Simulation summary

single Zn adatom at a close-packed step of Ta(110) | transition-state theory on RPBE with PBEsol's prefactor (remark: the same calculation in r2SCAN+rVV10 missed its lab check on barriers) | rate per path of hopping on the terrace (25 °C): 4.7e+09 s⁻¹ | rate per path of hopping on the terrace (100 °C): 1.4e+10 s⁻¹ | rate per path of hopping on the terrace (250 °C): 5.3e+10 s⁻¹
a single Sn adatom at an A step (with a square microfacet) of Os(0001) | transition-state theory on PBEsol with r²SCAN+rVV10's prefactor (remark: the same calculation in r2SCAN+rVV10 missed its lab check on barriers) | rate per path of hopping on the terrace (25 °C): 1.5e+10 s⁻¹ | rate per path of hopping on the terrace (100 °C): 3.7e+10 s⁻¹